{"compound": "half-monolayer (2×1) phase of O in triply coordinated sites on Mo(110)", "system": "O atom (in O4Ru; bonded to Ru, and to 2 Mo of the surface) of reacted RuO4 (split into O3Ru (on Mo) and O (on Mo)), coverage 0.89 × 10¹⁴ cm⁻²", "method": "r2SCAN+rVV10", "remark": "other products may be lower", "bond length d(O-Ru) [Å]": 1.95, "minimum adsorbate–substrate bond length d(O–Mo) [Å]": 2.02, "length of the longest bond from oxygen to surface molybdenum [Å]": 2.08, "height above the topmost non-hydrogen atom of the adsorbate-free surface [Å]": 0.5}